formula & symmetry & theory & tuned share of exact exchange at short range [%] & spread of the Wannier function that it's tuned on [Å²] \\
\hline
tetragonal HfGeO4 & I4_1/amd & an optimally tuned hybrid (PBE-based) & 28.2 & 1.03 \\
monoclinic K2Sb4S7 & C2/c & an optimally tuned hybrid (PBE-based) & 25.4 & 2.12 \\
pyrochlore Lu2Ti2O7 & Fd-3m & an optimally tuned hybrid (PBE-based) & 23.6 & 1.15 \\
cubic BaZrO3 & - & an optimally tuned hybrid (PBE-based) & 24.8 & 1.78 \\
rhombohedral Sr4SnO6 & R-3c & an optimally tuned hybrid (PBE-based) & 25.4 & 1.26 \\
orthorhombic ordered Mg0.25Zn0.75O & Pmn2_1 & an optimally tuned hybrid (PBE-based) & 28.8 & 0.95 \\
ZnAlSbTe & R3m & an optimally tuned hybrid (PBE-based) & 28.8 & 3.87 \\
monoclinic La2Te4O11 & C2/c & an optimally tuned hybrid (PBE-based) & 25.0 & 0.99 \\
CaZrV2O8 & I-4m2 & an optimally tuned hybrid (PBE-based) & 21.7 & 1.04 \\
tetragonal Ca4Sb2Te & I-42d & an optimally tuned hybrid (PBE-based) & 32.1 & 4.23 \\
ilmenite-type MgGeO3 & R-3 & an optimally tuned hybrid (PBE-based) & 28.3 & 0.86 \\
BiGaO3 & Pcca & an optimally tuned hybrid (PBE-based) & 22.7 & 1.04 \\
3R-MoS2 & R3m & an optimally tuned hybrid (PBE-based) & 3.2 & 4.28 \\
tetragonal Hg2SnSe4 & I-4 & an optimally tuned hybrid (PBE-based) & 25.5 & 3.89 \\
monoclinic Ba2SrMoO6 & P2_1/c & an optimally tuned hybrid (PBE-based) & 19.9 & 1.53 \\
monoclinic Sr2MgWO6 & P2_1/c & an optimally tuned hybrid (PBE-based) & 25.3 & 1.21 \\